Relaxed structures from a DFT study of Ge on Al's site at the Sb core of the 90° Shockley partial in AlSb (F-43m)

They can include metastable forms and reference structures, such as a clean host or a free molecule. Learned potentials proposed many of the starting structures, and made any amorphous part.

The defect in the dipole's cell (Al287GeSb288, charge -1), relaxed in r2SCAN:
576
Lattice="21.3824 -21.4636 0.0156 23.9224 21.4636 -0.0279 0 0 17.4789" pbc="T T T"
Al 24.731 -17.432 0.048
Sb 17.033 -14.784 0.039
Sb 24.623 -14.755 0.022
Al 19.568 -13.875 0.033
Sb 11.955 -11.2 0.022
Sb 19.556 -11.19 0.017
Al 22.087 -10.289 0.005
Al 9.381 -6.671 0.024
Sb 9.288 -3.991 0.035
Al 4.185 -3.115 0.048
Sb 8.296 3.123 -0.005
Al 41.046 3.992 0.047
Al 35.848 7.544 0.004
Sb 20.736 10.256 -0.014
Sb 28.26 10.297 -0.014
Al 23.233 11.179 -0.011
Al 30.793 11.192 -0.015
Sb 23.202 13.853 0.01
Sb 30.775 13.874 -0.004
Al 18.204 14.643 0.008
Al 25.707 14.763 0.008
Sb 25.596 17.437 0.031
Al 20.548 18.319 0.048
Sb 22.231 -18.339 0.07
Sb 39.495 -4.161 0.065
Sb 3.791 -0.45 0.148
Al 8.663 0.433 0.081
Al 1.241 0.457 0.124
Sb 38.503 3.037 0.051
Sb 41.509 -0.48 0.167
Al 38.914 0.378 0.267
Al 15.092 0.661 0.313
Al 12.731 0.657 1.405
Al 34.068 0.395 1.888
Sb 13.335 -3.902 2.024
Sb 31.48 -0.447 2.03
Sb 30.827 -11.166 2.141
Al 33.342 -10.342 2.149
Sb 33.343 -7.69 2.139
Al 35.865 -6.921 2.133
Al 28.426 -6.688 2.145
Al 13.272 -6.609 2.122
Sb 35.857 -4.293 2.065
Sb 28.562 -4.012 2.131
Al 31.079 -3.106 2.113
Al 26.446 0.477 2.144
Sb 26.79 3.144 2.147
Sb 34.505 3.05 2.104
Sb 11.927 3.166 2.053
Al 29.348 4.047 2.135
Al 14.373 4.14 2.133
Al 9.468 7.643 2.107
Sb 16.98 10.234 2.145
Al 20.963 -17.432 2.248
Sb 20.851 -14.757 2.218
Sb 28.358 -14.716 2.169
Al 15.737 -13.906 2.225
Al 23.369 -13.857 2.204
Sb 15.749 -11.2 2.202
Sb 23.347 -11.18 2.188
Al 18.29 -10.292 2.204
Al 25.858 -10.264 2.177
Al 10.697 -10.244 2.209
Sb 18.346 -7.601 2.202
Sb 25.911 -7.59 2.165
Sb 10.717 -7.527 2.205
Al 20.893 -6.711 2.185
Sb 5.503 -3.99 2.235
Sb 21.04 -4.031 2.186
Al 15.983 -3.082 2.155
Al 23.59 -3.118 2.164
Sb 16.55 -0.46 2.245
Sb 23.899 -0.449 2.176
Al 19.047 0.423 2.199
Sb 4.6 3.121 2.212
Sb 19.288 3.098 2.164
Al 37.143 3.87 2.217
Al 21.795 4.01 2.164
Al 7.059 4.084 2.153
Sb 37.122 6.596 2.198
Sb 21.923 6.685 2.163
Sb 29.473 6.728 2.153
Sb 14.443 6.782 2.156
Al 16.96 7.582 2.153
Al 24.433 7.608 2.162
Al 32.028 7.602 2.155
Sb 24.484 10.287 2.175
Sb 32.08 10.3 2.169
Al 19.481 11.121 2.17
Al 27.003 11.2 2.175
Sb 19.456 13.781 2.19
Sb 26.985 13.88 2.193
Al 21.932 14.734 2.194
Al 29.511 14.791 2.19
Sb 21.812 17.407 2.22
Al 24.296 18.331 2.212
Sb 18.443 -18.342 2.265
Al 38.284 -3.326 2.284
Al 8.03 -3.041 2.261
Al 5.112 0.467 2.297
Al 42.758 0.456 2.316
Sb 23.913 21 2.258
Sb 7.712 -0.367 2.433
Sb 37.869 -0.695 2.584
Sb 12.768 -0.409 3.938
Sb 35.229 -0.688 4.004
Al 30.279 0.477 4.247
Al 29.604 -10.273 4.331
Sb 29.638 -7.604 4.328
Sb 14.516 -7.534 4.346
Al 32.151 -6.751 4.319
Al 24.678 -6.691 4.349
Sb 32.231 -4.081 4.293
Sb 24.834 -4.017 4.339
Al 34.759 -3.317 4.253
Al 27.363 -3.095 4.319
Al 12.174 -3.009 4.269
Sb 27.721 -0.431 4.296
Sb 15.54 3.101 4.298
Sb 23.023 3.114 4.348
Sb 30.622 3.14 4.309
Al 18.044 3.986 4.339
Al 25.552 4.043 4.336
Al 33.223 3.97 4.305
Al 10.727 4.117 4.263
Sb 18.165 6.659 4.338
Sb 25.69 6.723 4.344
Sb 33.295 6.669 4.334
Sb 10.712 6.775 4.277
Al 13.208 7.637 4.337
Al 20.671 7.561 4.347
Al 28.221 7.637 4.341
Sb 13.209 10.284 4.329
Al 15.734 11.086 4.33
Sb 15.731 13.73 4.316
Sb 22.24 -18.332 4.43
Al 24.743 -17.425 4.412
Sb 17.046 -14.782 4.41
Sb 24.627 -14.75 4.387
Al 19.577 -13.874 4.404
Al 27.128 -13.842 4.368
Sb 11.959 -11.199 4.392
Sb 19.565 -11.192 4.384
Sb 27.099 -11.168 4.356
Al 22.094 -10.289 4.374
Al 14.486 -10.247 4.377
Sb 22.155 -7.611 4.362
Al 17.082 -6.673 4.385
Al 9.462 -6.546 4.397
Sb 39.538 -4.178 4.45
Sb 17.185 -3.984 4.389
Sb 9.492 -3.812 4.409
Al 4.152 -3.124 4.409
Al 19.78 -3.124 4.368
Sb 3.776 -0.455 4.416
Sb 20.141 -0.461 4.444
Al 15.271 0.413 4.403
Al 22.69 0.446 4.383
Al 1.246 0.464 4.433
Sb 38.528 3.043 4.42
Sb 8.232 3.258 4.37
Al 41.062 3.999 4.419
Al 35.855 7.548 4.377
Sb 20.718 10.232 4.355
Sb 28.286 10.324 4.356
Al 23.216 11.164 4.359
Al 30.825 11.236 4.355
Sb 23.187 13.839 4.377
Sb 30.843 13.94 4.367
Al 18.217 14.634 4.385
Al 25.691 14.752 4.375
Sb 25.57 17.426 4.394
Al 20.58 18.314 4.421
Sb 41.597 -0.479 4.537
Al 39.036 0.4 4.679
Al 8.821 0.669 4.714
Al 11.182 0.65 5.789
Al 34.154 0.377 6.338
Sb 31.531 -0.443 6.406
Sb 11.901 3.169 6.431
Sb 30.832 -11.173 6.511
Al 25.861 -10.26 6.538
Al 33.34 -10.321 6.523
Sb 33.348 -7.67 6.508
Sb 25.915 -7.585 6.532
Al 35.868 -6.889 6.51
Al 20.902 -6.717 6.546
Al 28.431 -6.679 6.511
Sb 35.881 -4.257 6.478
Sb 21.054 -4.041 6.535
Sb 28.576 -4.003 6.501
Sb 13.322 -3.899 6.543
Al 23.604 -3.122 6.525
Al 31.098 -3.098 6.474
Sb 23.965 -0.459 6.527
Al 26.501 0.475 6.49
Sb 34.527 3.046 6.481
Sb 19.256 3.09 6.529
Sb 26.804 3.145 6.514
Al 14.396 4.033 6.496
Al 21.775 3.999 6.524
Al 29.361 4.044 6.5
Sb 14.427 6.702 6.507
Sb 21.913 6.676 6.53
Sb 29.478 6.726 6.521
Al 9.473 7.629 6.477
Al 16.939 7.557 6.52
Al 24.425 7.602 6.527
Al 32.034 7.594 6.524
Sb 16.972 10.217 6.519
Sb 24.477 10.28 6.54
Sb 32.081 10.296 6.538
Al 19.476 11.108 6.544
Al 26.995 11.191 6.54
Al 29.494 14.771 6.546
Sb 18.456 -18.342 6.635
Al 20.973 -17.433 6.618
Sb 20.859 -14.755 6.59
Sb 28.354 -14.711 6.569
Al 15.741 -13.904 6.587
Al 23.376 -13.856 6.575
Sb 15.752 -11.2 6.558
Sb 23.35 -11.177 6.559
Al 18.294 -10.298 6.566
Al 10.696 -10.246 6.574
Sb 18.356 -7.612 6.552
Sb 10.714 -7.531 6.578
Al 13.266 -6.608 6.552
Sb 5.472 -4.019 6.581
Al 38.32 -3.29 6.641
Al 7.988 -3.062 6.576
Al 15.938 -3.05 6.597
Al 18.824 0.432 6.611
Al 4.886 0.454 6.645
Sb 4.585 3.131 6.588
Al 37.161 3.874 6.586
Al 7.056 4.09 6.581
Sb 37.127 6.598 6.568
Sb 19.461 13.769 6.568
Sb 26.971 13.868 6.556
Al 21.938 14.729 6.568
Sb 21.83 17.403 6.6
Al 24.313 18.334 6.592
Sb 24.012 21.013 6.626
Sb 7.375 -0.441 6.674
Al 42.855 0.463 6.675
Sb 16.215 -0.377 6.764
Sb 37.934 -0.669 6.886
Sb 11.145 -0.437 8.302
Sb 35.253 -0.651 8.519
Al 34.745 -3.262 8.646
Al 11.804 -3.035 8.632
Al 30.273 0.471 8.605
Al 10.738 4.106 8.628
Al 27.114 -13.81 8.741
Sb 27.094 -11.145 8.727
Al 14.494 -10.283 8.745
Al 22.093 -10.283 8.744
Al 29.605 -10.27 8.695
Sb 14.548 -7.585 8.712
Sb 22.15 -7.604 8.736
Sb 29.639 -7.602 8.694
Al 17.105 -6.706 8.739
Al 24.677 -6.693 8.719
Al 32.15 -6.746 8.686
Sb 32.235 -4.078 8.664
Sb 17.243 -4.028 8.728
Sb 24.832 -4.017 8.714
Al 19.814 -3.141 8.723
Al 27.365 -3.095 8.687
Sb 20.182 -0.48 8.714
Sb 27.712 -0.43 8.673
Al 22.714 0.444 8.694
Sb 8.294 3.125 8.734
Sb 23.014 3.113 8.707
Sb 30.625 3.134 8.679
Sb 15.623 3.25 8.716
Al 33.232 3.95 8.685
Al 25.544 4.036 8.696
Al 18.117 4.06 8.716
Sb 18.199 6.713 8.706
Sb 25.676 6.713 8.71
Sb 33.297 6.656 8.708
Sb 10.703 6.762 8.662
Al 35.853 7.545 8.747
Al 13.21 7.606 8.688
Al 20.7 7.592 8.717
Al 28.208 7.617 8.707
Sb 13.208 10.262 8.684
Sb 20.737 10.255 8.728
Sb 28.259 10.297 8.724
Al 15.728 11.085 8.702
Al 23.233 11.179 8.73
Al 30.793 11.191 8.723
Sb 15.722 13.739 8.693
Sb 30.773 13.875 8.735
Al 25.708 14.764 8.749
Sb 22.232 -18.337 8.812
Al 24.731 -17.431 8.789
Sb 17.048 -14.771 8.778
Sb 24.626 -14.753 8.762
Al 19.579 -13.866 8.773
Sb 11.956 -11.199 8.762
Sb 19.563 -11.182 8.757
Al 9.379 -6.67 8.765
Sb 39.523 -4.183 8.819
Sb 9.285 -3.99 8.775
Al 4.185 -3.114 8.789
Al 8.657 0.433 8.821
Sb 38.541 3.041 8.781
Al 41.064 4.008 8.785
Sb 23.203 13.852 8.752
Al 18.214 14.63 8.756
Sb 25.597 17.437 8.773
Al 20.573 18.303 8.789
Sb 41.661 -0.486 8.86
Sb 3.8 -0.448 8.892
Al 39.134 0.404 8.949
Al 1.255 0.459 8.873
Al 15.09 0.661 9.051
Al 12.729 0.657 10.143
Al 34.046 0.336 10.744
Sb 13.334 -3.902 10.763
Al 31.082 -3.097 10.829
Sb 31.454 -0.447 10.8
Sb 11.926 3.166 10.791
Al 9.468 7.644 10.846
Sb 28.359 -14.715 10.908
Al 23.369 -13.858 10.944
Sb 15.748 -11.204 10.941
Sb 23.347 -11.18 10.928
Sb 30.828 -11.163 10.879
Al 18.289 -10.293 10.943
Al 25.858 -10.265 10.916
Al 33.346 -10.344 10.885
Al 10.697 -10.245 10.949
Sb 33.343 -7.688 10.87
Sb 18.346 -7.602 10.94
Sb 25.911 -7.591 10.904
Sb 10.716 -7.528 10.945
Al 35.858 -6.909 10.902
Al 20.893 -6.711 10.922
Al 28.426 -6.692 10.879
Al 13.272 -6.61 10.862
Sb 35.89 -4.258 10.862
Sb 21.039 -4.031 10.922
Sb 28.568 -4.016 10.877
Al 15.982 -3.082 10.894
Al 23.588 -3.117 10.896
Sb 23.902 -0.449 10.9
Al 19.048 0.422 10.934
Al 26.451 0.476 10.853
Sb 34.51 3.01 10.877
Sb 19.288 3.096 10.9
Sb 26.791 3.143 10.878
Al 37.148 3.847 10.947
Al 21.795 4.009 10.901
Al 29.351 4.04 10.864
Al 7.058 4.084 10.894
Al 14.373 4.139 10.872
Sb 37.123 6.58 10.933
Sb 21.923 6.684 10.902
Sb 29.474 6.723 10.887
Sb 14.443 6.782 10.894
Al 16.963 7.574 10.891
Al 24.433 7.608 10.9
Al 32.029 7.599 10.889
Sb 16.986 10.225 10.882
Sb 24.485 10.287 10.915
Sb 32.08 10.298 10.905
Al 19.485 11.118 10.916
Al 27.002 11.201 10.914
Sb 19.463 13.778 10.94
Sb 26.985 13.881 10.934
Al 21.938 14.733 10.94
Al 29.509 14.793 10.93
Sb 18.442 -18.346 11.008
Al 20.96 -17.435 10.992
Sb 20.852 -14.759 10.96
Al 15.735 -13.912 10.962
Sb 5.5 -3.989 10.977
Al 38.333 -3.239 11.004
Al 8.028 -3.04 11.002
Sb 16.55 -0.461 10.982
Al 5.106 0.466 11.048
Sb 4.598 3.122 10.955
Sb 21.823 17.405 10.972
Al 24.303 18.333 10.959
Sb 23.927 21.001 11.01
Sb 37.911 -0.629 11.068
Al 42.772 0.451 11.071
Sb 7.707 -0.366 11.177
Sb 12.769 -0.409 12.676
Sb 35.187 -0.67 12.924
Sb 32.189 -4.112 13.037
Ge 34.699 -3.277 13.014
Al 12.175 -3.009 13.008
Sb 27.666 -0.431 13.032
Al 30.204 0.482 12.976
Sb 15.541 3.101 13.036
Sb 30.608 3.139 13.048
Al 33.209 3.975 13.04
Al 10.728 4.116 13.002
Sb 10.711 6.773 13.016
Sb 17.038 -14.793 13.149
Sb 24.625 -14.752 13.128
Al 19.57 -13.881 13.143
Al 27.126 -13.845 13.108
Sb 11.958 -11.206 13.13
Sb 19.561 -11.198 13.123
Sb 27.096 -11.171 13.096
Al 14.484 -10.251 13.115
Al 22.089 -10.294 13.112
Al 29.602 -10.28 13.07
Sb 22.149 -7.614 13.101
Sb 29.626 -7.608 13.068
Sb 14.515 -7.537 13.085
Al 32.151 -6.797 13.06
Al 17.08 -6.674 13.123
Al 24.672 -6.695 13.086
Al 9.462 -6.546 13.136
Sb 17.184 -3.985 13.128
Sb 24.823 -4.021 13.075
Sb 9.492 -3.813 13.148
Al 19.778 -3.124 13.105
Al 27.347 -3.096 13.052
Al 15.273 0.412 13.142
Al 22.693 0.445 13.113
Sb 23.023 3.112 13.084
Sb 8.232 3.257 13.109
Al 18.047 3.98 13.077
Al 25.552 4.04 13.07
Sb 18.169 6.652 13.075
Sb 25.69 6.721 13.081
Sb 33.289 6.672 13.072
Al 35.852 7.537 13.11
Al 13.209 7.631 13.075
Al 20.674 7.558 13.088
Al 28.221 7.635 13.075
Sb 20.721 10.229 13.099
Sb 13.208 10.279 13.066
Sb 28.286 10.322 13.093
Al 15.739 11.063 13.067
Al 23.218 11.164 13.101
Al 30.824 11.238 13.091
Sb 15.744 13.706 13.05
Sb 23.189 13.84 13.123
Sb 30.843 13.941 13.104
Al 18.215 14.65 13.123
Al 25.692 14.753 13.119
Sb 25.571 17.427 13.143
Sb 22.236 -18.334 13.176
Al 24.739 -17.427 13.155
Sb 39.529 -4.156 13.179
Al 4.152 -3.123 13.154
Sb 3.763 -0.455 13.17
Sb 20.143 -0.462 13.179
Al 1.227 0.46 13.2
Sb 38.51 3.027 13.157
Al 41.046 3.985 13.159
Al 20.576 18.323 13.162
Sb 41.535 -0.48 13.266
Al 38.936 0.361 13.284
Al 8.822 0.667 13.454
Al 11.185 0.65 14.529
Al 33.897 0.372 15.038
Al 35.85 -6.947 15.224
Sb 35.848 -4.301 15.19
Sb 28.548 -4.02 15.235
Al 31.061 -3.112 15.24
Sb 31.353 -0.452 15.174
Al 26.473 0.479 15.235
Sb 34.474 3.021 15.216
Sb 11.902 3.168 15.17
Al 14.397 4.031 15.235
Al 29.349 4.048 15.237
Sb 14.428 6.7 15.246
Al 9.47 7.621 15.217
Sb 20.85 -14.763 15.33
Sb 28.351 -14.715 15.308
Al 15.728 -13.918 15.325
Al 23.368 -13.863 15.315
Sb 15.745 -11.21 15.297
Sb 23.343 -11.184 15.299
Sb 30.824 -11.183 15.252
Al 18.288 -10.305 15.305
Al 25.854 -10.269 15.278
Al 33.335 -10.347 15.264
Al 10.697 -10.248 15.31
Sb 33.329 -7.697 15.257
Sb 18.352 -7.618 15.291
Sb 25.902 -7.594 15.271
Sb 10.715 -7.533 15.316
Al 20.897 -6.721 15.285
Al 28.416 -6.694 15.256
Al 13.267 -6.609 15.29
Sb 5.475 -4.02 15.323
Sb 21.047 -4.044 15.274
Sb 13.324 -3.899 15.281
Al 7.991 -3.062 15.317
Al 23.595 -3.126 15.264
Al 15.939 -3.05 15.336
Sb 23.947 -0.461 15.269
Sb 4.587 3.129 15.328
Sb 19.258 3.088 15.27
Sb 26.795 3.146 15.254
Al 37.12 3.845 15.316
Al 21.778 3.995 15.264
Al 7.057 4.087 15.321
Sb 37.112 6.577 15.306
Sb 21.916 6.672 15.27
Sb 29.474 6.729 15.259
Al 16.943 7.545 15.257
Al 24.427 7.598 15.266
Al 32.027 7.606 15.257
Sb 16.979 10.201 15.253
Sb 24.48 10.277 15.281
Sb 32.078 10.303 15.275
Al 19.476 11.113 15.282
Al 26.997 11.188 15.279
Sb 19.457 13.778 15.304
Sb 26.973 13.865 15.296
Al 21.934 14.737 15.31
Al 29.496 14.77 15.286
Sb 21.82 17.414 15.345
Al 24.304 18.339 15.336
Sb 18.44 -18.349 15.379
Al 20.961 -17.44 15.36
Al 38.28 -3.284 15.353
Sb 7.378 -0.442 15.416
Al 18.829 0.431 15.351
Al 42.755 0.447 15.441
Al 4.888 0.453 15.388
Sb 23.943 21.013 15.383
Sb 16.218 -0.377 15.504
Sb 37.823 -0.664 15.578
Sb 11.15 -0.437 17.041
Sb 35.154 -0.676 17.1
Al 29.599 -10.278 17.437
Sb 29.627 -7.612 17.437
Al 32.139 -6.764 17.438
Sb 32.204 -4.099 17.411
Al 34.708 -3.288 17.359
Al 27.349 -3.1 17.43
Al 11.806 -3.035 17.371
Sb 27.66 -0.432 17.43
Al 22.713 0.443 17.444
Al 30.196 0.487 17.385
Sb 30.605 3.144 17.422
Al 25.543 4.035 17.441
Al 33.207 3.977 17.406
Al 10.739 4.104 17.368
Sb 18.2 6.713 17.45
Sb 33.286 6.675 17.442
Sb 10.703 6.76 17.402
Al 13.21 7.602 17.429
Al 28.207 7.617 17.448
Sb 13.207 10.256 17.428
Al 15.73 11.07 17.428
Sb 15.724 13.72 17.411
Al 27.111 -13.814 17.48
Sb 27.088 -11.15 17.466
Al 14.493 -10.284 17.483
Sb 14.548 -7.586 17.451
Sb 22.143 -7.609 17.476
Al 17.104 -6.707 17.478
Al 24.67 -6.698 17.461
Sb 17.243 -4.029 17.469
Sb 24.819 -4.022 17.453
Al 19.814 -3.142 17.465
Sb 20.181 -0.481 17.459
Sb 23.013 3.111 17.45
Sb 15.624 3.25 17.456
Al 18.119 4.059 17.457
Sb 25.677 6.712 17.452
Al 20.701 7.592 17.455
